DFT results

r2SCAN meta-GGA predicts that V_O near the a-HfO₂/a-SiO₂ interface (0.8 Å into the a-SiO₂ from interface 1) (remark: one site in one model; a metastable level in HSE06; a nearby site is lower; a lower state of another sort isn't counted; the same calculation in HSE06 missed its lab check) has a Fermi level above the amorphous HfO₂ VBM at which charge states +2 and +1 have equal formation energy of 1.62 eV. HSE06 hybrid DFT gives V_O with 2 added H near the a-HfO₂/a-Al₂O₃ interface (0.1 Å into the a-Al₂O₃ from interface 1) (remark: one site in one model; includes a wider rearrangement of the stack; this method missed its lab check) a Fermi level above the amorphous HfO₂ VBM at which charge states +2 and 0 have equal formation energy of 3.74 eV.